DFT results

crystal, symmetry, case, method, result
InTaSe4, P2/c, -, rev-vdW-DF2, density of electronic states g(E) within roughly 0.4 eV on either side of the Fermi level 0.218 states/eV per atom
Sc3RuGaAl2Ge2, Amm2, -, MN15-L, density of electronic states g(E) within roughly 0.2 eV on either side of the Fermi level 0.235 states/eV per atom
O (oxygen), P4_2/mnm, 3 GPa, r2SCAN+D3(BJ)-ATM, V/N 13.6 Å^3/atom
Sc2O2Se, P-3m1, -1% uniaxial strain parallel to [0001], rVV10, E_strain 0.844 meV per atom; uniaxial stress (tension positive) -1.746 GPa